Simulation summary

NbWS3Se (P3m1), P substituting for Se (site 1 of 2), 25% P / LDA / average DOS within approximately ±0.4 eV of the Fermi level 0.483 states/eV per atom
MnVCrWO8 (Cmm2) / HSE06 / maximum local spin moment 3.844 μ_B
TmNi4In (F-43m), neutral In monovacancy, 24-atom cell / r²SCAN / electron spin polarization in an energy window around EF -51.87 % / maximum local spin moment 1.671 μ_B
PtPb2(100) slab (I4/mcm), 13.9 Å film / SOGGA / average DOS within approximately ±0.2 eV of the Fermi level 0.497 states/eV per atom
Co4Ga3Ge (P4/mmm) / r²SCAN (remark: doubtful) / G_VRH 69.04 GPa / VRH-averaged elastic modulus E 183.8 GPa / C11 252.6 GPa / C12 148.4 GPa / C13 144.3 GPa / C33 254.2 GPa
Sr4CaB3N6 (Im-3m), C substituting for N, 1 in 12 / SevenNet-l3i5 (machine-learned potential) / substitution energy E_sub 2.2 eV
CsRbCd2P2 (C2/m) / PET-OMat-S (machine-learned potential) / volume per atom 32 Å^3/atom
CdZn2Se3, nanosheet / HSE06 / E_vac − E_VBM 6.6 eV